Simulation summary

1. Sn₂Pb₃SSe₄ (I4/mmm), (100) facet, 8.5 Å thick layer: r²SCAN ionization energy 4.60 eV